Al2RuO5 [Cmcm] by DFT-r2SCAN => E_form -2.4 eV/atom
Nb7Ge [P4/mmm] by DFT-r2SCAN => E_form 0.0 eV/atom
Bi2Sb2TeSe5 [P21/m] by r2SCAN+rVV10 => bulk modulus B 28 GPa
Ag2ZnPtS4 [P1] by r2SCAN+rVV10 => ρ 6.09 g/cm^3, decomposition energy ΔEd (compound minus competing phases) 144 meV per atom, atomisation energy per atom 3.61 eV/atom, DOS(EF) 0.15 per eV per atom
Rh2PdPtIn2Sb2 [Pm] by r2SCAN+rVV10 => bulk modulus B 133 GPa
Bi5Fe7O18 [C2] by DFT-r2SCAN => E_form -1.5 eV/atom
Ca2Ru3O8 [C2/m] by DFT-r2SCAN => energy gain of the lowest magnetic state found (collinear or noncollinear) over the trial's own order 0.0 meV per magnetic atom, energy gain of noncollinear order at fixed geometry 0.0 meV per magnetic atom, noncollinear (NCL) energy gain ΔE vs. the lowest collinear (CL) state 0.0 meV per magnetic atom, stabilisation energy of non-coplanar magnetic order with respect to the lowest-energy planar or collinear order 0.0 meV per magnetic atom, energy of the FM state above the lowest magnetic order (collinear or noncollinear) 54 meV per magnetic atom, magnetisation μ₀M with spins free to rotate 0.00 T
CoBr2 [Pna2_1], (001)-oriented surface by r2SCAN+rVV10 (remark: may be polar) => specific surface energy 0.4 J/m²
Mn4AlSnGe [P4/nmm] by DFT-r2SCAN => volume 16 Å3/atom
Cs5Ni2Fe3O10 [Cc] by r2SCAN+U (remark: the magnetic order is undecided) => maximum local moment m_max 3.63 μB, Js 0.00 T, E(lowest non-FM order) − E(FM) -60 meV per magnetic atom
Cu2ZnFe2Al2Te8 [Cmm2] by r2SCAN+rVV10 => total magnetic moment per atom 0.0 μB per atom
Mg7V5O12 [Cm] by r2SCAN+U => bulk modulus B 174 GPa
ScRu3Ge [Fm-3m] by DFT-r2SCAN => total magnetic moment per atom 0.1 μB per atom
rutile-type MnF2 by r2SCAN+U => bulk modulus B 94 GPa [measured: bulk modulus 87.99 GPa (rutile, 298 K, adiabatic, Hill average from single-crystal elastic constants, resonance)]
Sc2WTe5 [P-1] by r2SCAN+rVV10 => E_form -0.9 eV/atom
SnWO3 [R3m] by r2SCAN+rVV10 => volume 15 Å3/atom
Sc4Si3 [P-31m] by DFT-r2SCAN => E_form -0.7 eV/atom
K3CuSb2 [P2_1] by DFT-r2SCAN => ρ 3.37 g/cm^3, decomposition energy ΔEd (compound minus competing phases) 52 meV per atom, atomisation energy per atom 2.35 eV/atom
FePdF4 [P-3] by r2SCAN+U => maximum local moment m_max 4.08 μB, Js 0.22 T, absolute value of the spin polarization at EF 2 %, E(lowest non-FM order) − E(FM) -97 meV per magnetic atom
Co3Ru4Al [Im-3m] by DFT-r2SCAN => E_form 0.0 eV/atom
CuNi9O10 [P-1] by DFT-HSE06 => calculated band gap Eg 2.9 eV
NbPdS3 [Pmc2_1] by r2SCAN+rVV10 => E_form -0.9 eV/atom
Cu2ZnO2 [Pna21] by DFT-r2SCAN => total magnetic moment per atom 0.0 μB per atom
Sc3Ni5Cu7Cd3 [P6_3mc] by r2SCAN+rVV10 => G 64 GPa, Young's modulus (Y) 166 GPa